Simulation summary

LaO6RuSrZn [P21]
functional: r2SCAN meta-GGA
theoretical direct gap Eg^dir: 1.45 eV

TiAl3-type Pd3Tl [I4/mmm]
functional: r2SCAN meta-GGA
ρ: 13.13 g/cm3
energy above the convex hull of competing phases: 6 meV per atom
cohesive energy per atom: 3.83 eV/atom
D(EF): 0.34 per eV per atom

Ca2BiCrO6 [Cmc21]
functional: r2SCAN+rVV10
B0: 82 GPa

CHf4N [I41md]
functional: GGA-PBEsol
magnetic moment: 0.00 μB/atom

BaS3 [P-421m], (102) surface
functional: r2SCAN+rVV10
surface energy γ: 0.56 J m-2

Ca2O6PtRh [C2/m]
functional: r2SCAN meta-GGA
magnetic moment: 0.00 μB/atom

Cu2Se2SnTe2Zn [C2], (100)-oriented surface
functional: r2SCAN+rVV10
surface energy γ: 0.45 J m-2

o-RuScSi, (201)-oriented surface
functional: r2SCAN meta-GGA
surface energy γ: 1.84 J m-2

O5PbTi2 [Pmmn]
functional: r2SCAN+rVV10
magnetic moment: 0.00 μB/atom

Te4Zr [P4/mcc], (110)-oriented surface
functional: r2SCAN meta-GGA
work function φ: 4.59 eV

CaCu2Ge2 [I4/mmm]
functional: r2SCAN meta-GGA
B0: 88 GPa

HfN4Ti4 [C2/m]
functional: r2SCAN+rVV10
magnetic moment: 0.00 μB/atom

Cr3B2 [P4/mbm], (201) surface
functional: PET-MAD
adsorption energy of intact N2 from a machine-learned potential, with geometries optimized by the same potential: -0.65 eV

Ba3LaO4 [R-3m], (01-15)-oriented surface
functional: r2SCAN meta-GGA
surface energy γ: 0.47 J m-2

orthorhombic potassium thiocyanate, (102)-oriented surface
functional: r2SCAN meta-GGA
surface energy γ: 0.17 J m-2

NOTi3 [R3c], V(N)^{0}, N-rich conditions
functional: r2SCAN meta-GGA
ΔEf: 3.51 eV

Cu13Ge2 [C2/m]
functional: r2SCAN meta-GGA
B0: 153 GPa

Gd2Mo4O15 [P-1], V(O)^{0}
functional: r2SCAN meta-GGA
change in net magnetic moment per vacancy: 0.00 μB

Ag2CdS3SiTe [Cm]
functional: G₀W₀@r2SCAN (with r2SCAN's spin-orbit coupling added)
theoretical direct QP gap (G₀W₀+SOC): 1.85 eV
theoretical energy of the minimum direct gap above Eg in G₀W₀ with SO coupling: 0.18 eV

AlAs3O6 [Cmc21]
functional: HSE06 hybrid DFT
theoretical energy gap: 4.56 eV

L10 CuNi
functional: r2SCAN meta-GGA
magnetic moment: 0.18 μB/atom

CoLa3 [Pnma]
functional: GGA-PBEsol
magnetic moment: 0.00 μB/atom

La3N2Sb [Pmmn]
functional: r2SCAN meta-GGA
volume per atom: 24.6 A^3/atom

GaPdZr4 [P4/mcc], (201)-oriented surface
functional: r2SCAN meta-GGA
work function φ: 3.71 eV

NbRe2Ti [Fm-3m], (110)-oriented surface
functional: r2SCAN meta-GGA
remark: on (110), N next to Re and Ti, H to Nb and Ti
NH3 dissociation barrier relative to the adsorbed molecule at the r2SCAN level: 0.45 eV
r2SCAN saddle-point energy for NH3 dissociation: -0.557 eV

ZnIn2Te4 [I-4]
functional: r2SCAN meta-GGA
theoretical energy gap: 1.36 eV
measured: band gap 1.4 eV (indirect, photoconductivity)

SnTa2W [P42/mmc], (111)-oriented surface
functional: r2SCAN meta-GGA
work function φ: 4.13 eV

IrO9V3 [C2/c]
functional: r2SCAN+U
magnetic moment: 0.00 μB/atom

B6LaNi12 [Cmc21]
functional: r2SCAN meta-GGA
B0: 204 GPa

Cd2Ga2S5 [R3m]
functional: r2SCAN+rVV10
magnetic moment: 0.00 μB/atom

Bi3AsTe6 [R3m], interstitial P
functional: r2SCAN+rVV10, against HSE06's band edges
donor depth below Ec: 0.10 eV

LaMg2P3Zn [P63/mmc]
functional: r2SCAN meta-GGA
magnetic moment: 0.00 μB/atom